Computed values

formula  symmetry  system  functional  result
Hf₂MoC₃  P-3m1, trigonal  dilute Ga impurity  r²SCAN  enthalpy of dissolution per Ga atom 2.31 eV; heat of solution of gallium at its solubility limit 2.60 eV; relaxation volume of the Ga solute 12.9 Å³
Ir₃Si₂  P-3m1, trigonal  dilute Ga impurity  r²SCAN  enthalpy of dissolution per Ga atom -0.65 eV; heat of solution of gallium at its solubility limit 0.22 eV; relaxation volume of the Ga solute 2.5 Å³
Co2Ir  Cm  dilute Ga solute  r²SCAN  enthalpy of dissolution per Ga atom -0.48 eV; heat of solution of gallium at its solubility limit 0.38 eV; relaxation volume of the Ga solute 2.5 Å³
Mn₃Ge₅  P-4n2, tetragonal  dilute Ga impurity  r²SCAN  enthalpy of dissolution per Ga atom -0.13 eV; heat of solution of gallium at its solubility limit 0.03 eV; relaxation volume of the Ga solute 3.1 Å³; heat of solution at saturation minus that from the element 0.16 eV
Fe₅Co₄  I4/mmm, tetragonal  dilute Ga impurity  r²SCAN  enthalpy of dissolution per Ga atom -0.10 eV; heat of solution of gallium at its solubility limit 0.20 eV; relaxation volume of the Ga solute 1.8 Å³
orthorhombic Y₃Ge₅  -  dilute Ga impurity  r²SCAN  enthalpy of dissolution per Ga atom -0.15 eV; heat of solution of gallium at its solubility limit 0.00 eV; relaxation volume of the Ga solute 0.3 Å³
AlB2-type TaB₂  -  dilute Ga impurity  r²SCAN  enthalpy of dissolution per Ga atom 2.73 eV; heat of solution of gallium at its solubility limit 2.73 eV; relaxation volume of the Ga solute 1.2 Å³
CoIr₂  Immm, orthorhombic  dilute Ga impurity  r²SCAN  enthalpy of dissolution per Ga atom -0.66 eV; heat of solution of gallium at its solubility limit 0.20 eV; relaxation volume of the Ga solute -0.1 Å³
cementite-type Co₃C  -  dilute Ga impurity  r²SCAN  enthalpy of dissolution per Ga atom 0.55 eV; heat of solution of gallium at its solubility limit 0.92 eV; relaxation volume of the Ga solute 3.4 Å³
Mn₂FeGe₅  P-4n2, tetragonal  dilute Ga impurity  r²SCAN  enthalpy of dissolution per Ga atom -0.29 eV; heat of solution of gallium at its solubility limit -0.15 eV; relaxation volume of the Ga solute 1.8 Å³; heat of solution at saturation minus that from the element 0.15 eV
ZrNi₂Ge₃  I4/mmm, tetragonal  dilute Ga impurity  r²SCAN  enthalpy of dissolution per Ga atom -0.47 eV; heat of solution of gallium at its solubility limit -0.11 eV; relaxation volume of the Ga solute -0.1 Å³; heat of solution at saturation minus that from the element 0.36 eV
CuSi  Immm, orthorhombic  dilute Ga impurity  r²SCAN  enthalpy of dissolution per Ga atom -0.17 eV; heat of solution of gallium at its solubility limit -0.02 eV; relaxation volume of the Ga solute 2.3 Å³; heat of solution at saturation minus that from the element 0.16 eV
FeSi  Pm-3m  dilute Ga solute  r²SCAN  enthalpy of dissolution per Ga atom 0.09 eV; heat of solution of gallium at its solubility limit 0.17 eV; relaxation volume of the Ga solute 2.1 Å³; heat of solution at saturation minus that from the element 0.09 eV
YGe₂  Cmmm, orthorhombic  dilute Ga impurity  r²SCAN  enthalpy of dissolution per Ga atom -0.45 eV; heat of solution of gallium at its solubility limit -0.30 eV; relaxation volume of the Ga solute -2.5 Å³; heat of solution at saturation minus that from the element 0.15 eV